crystal & space group & case & method & remark & result \\
\hline
amorphous InGaZnO4 (a-InGaZnO4) & - & O atom (neighbours Ga at 1.85 Å (which has 4 O), Ga at 1.89 Å (4 O), In at 2.03 Å (4 O); 2.65 Å from the defect) at an O vacancy (charge +1; the missing O was bonded to 1 In and 2 Ga; nearest metals Ga at 2.2 Å, In at 2.3 Å, Ga at 2.9 Å, In at 2.9 Å and Zn at 3.6 Å) & HSE06 on r2SCAN geometries & a learned potential made the glass; this form is never the stable one in HSE06 & s contribution to the local spin moment in the PAW sphere 0.010 electrons; p-projected spin density integrated over the atomic PAW sphere 0.051 electrons \\
α-quartz SiO2 & P3221 & B on Si's site next to C on Si's site, charge 0, spin 1/2, about C1 symmetry, nucleus: O with 2 Si at 1.60 to 1.62 Å, 2.55 Å from the atom with the most spin & HSE06 & - & ¹⁷O A_iso -17.0 MHz; b(¹⁷O) in A∥ = a + 2b -4.76 MHz; eQV_zz/h at the ¹⁷O nucleus -5.24 MHz; EFG asymmetry parameter η 0.31; spin density integrated over the atom's Voronoi cell 0.025 electrons; atomic s spin population ρ_s (PAW sphere) 0.002 electrons \\
Si-I & - & substitutional zinc atom neighboring a substitutional carbon atom (Zn_Si–C_Si), charge state -1, Cs symmetry, close to C3v & PBEsol at r2SCAN's lattice & - & average distance between the defect C and its 3 neighbouring Si atoms in a supercell of 64 lattice sites sampled at a single k-point 1.950 Å \\